Crystal; Case; Functional; Remark; Result
HfO2(-111) (monoclinic, clean surface); one impact of a neutral 25 eV Ne atom, incident along the normal, aimed at a point 0.1 Å from the highest Hf atom, on a line that passes 1.69 Å from O at the top and 0.10 Å from Hf 0.9 Å below the top, slab at 0 K, depths below the host's highest atom, negative above it; r²SCAN molecular dynamics; one trajectory, not a mean; "kinetic energy of the slab (at 27.3 fs) 7.92 eV; kinetic energy of the slab (at 32.5 fs) 7.28 eV; kinetic energy of the slab (at 37.7 fs) 6.68 eV; kinetic energy of the slab (at 80.3 fs) 3.45 eV; kinetic energy of the slab (at 122.3 fs) 2.82 eV"
Br/Si(100)-(2×1) (two Br per dimer, one on each atom); one impact of a neutral 15 eV Ar atom, incident along the normal, on a line that passes 0.93 Å from Br 2.1 Å above the top and 0.70 Å from Si at the top, slab at 0 K, depths below the host's highest atom, negative above it; r²SCAN molecular dynamics; one trajectory, not a mean; "kinetic energy of the slab (at 1.3 fs) 0.00 eV; kinetic energy of the slab (at 8.9 fs) 0.00 eV; kinetic energy of the slab (at 16.6 fs) 0.01 eV; kinetic energy of the slab (at 24.8 fs) 0.21 eV; kinetic energy of the slab (at 33.1 fs) 2.55 eV; kinetic energy of the slab (at 37.8 fs) 5.06 eV"
clean W(110); one impact of a neutral 25 eV Cl atom, normal incidence, impact parameters 0.87 Å to top-layer W and 0.84 Å to W at depth 2.1 Å, slab at 0 K, depth measured from the topmost host atom, positive inward; r²SCAN molecular dynamics; one trajectory, not a mean; "kinetic energy of the slab (at 110.6 fs) 3.36 eV; kinetic energy of the slab (at 278.6 fs) 3.85 eV"
clean Pt(111); one impact of a neutral 6.8 eV Xe atom, incidence angle 45° from the surface normal, impact parameters 0.97 and 1.34 Å to two top-layer Pt atoms, slab at 0 K, depth measured from the topmost host atom, positive inward; r²SCAN molecular dynamics; one trajectory, not a mean; "kinetic energy of the slab (at 129 fs) 0.78 eV; kinetic energy of the slab (at 135 fs) 1.10 eV; kinetic energy of the slab (at 193 fs) 1.12 eV; kinetic energy of the slab (at 246.9 fs) 0.76 eV; kinetic energy of the slab (at 273.8 fs) 0.87 eV; kinetic energy of the slab (at 327.9 fs) 1.37 eV"
graphite(0001); one impact of a neutral 56 eV Ar atom, incident along the normal, aimed at a point 0.1 Å from the middle of the widest gap between the top atoms, on a line that passes 1.32 Å from C at the top and 1.36 Å from C at the top, slab at 0 K, depths below the host's highest atom, negative above it; r²SCAN molecular dynamics; "the total energy wasn't well conserved; one trajectory, not a mean"; "kinetic energy of the slab (at 0.8 fs) 0.00 eV; kinetic energy of the slab (at 4.7 fs) 0.00 eV; kinetic energy of the slab (at 8.7 fs) 0.05 eV; kinetic energy of the slab (at 13 fs) 1.23 eV; kinetic energy of the slab (at 15 fs) 3.29 eV; kinetic energy of the slab (at 20 fs) 11.84 eV"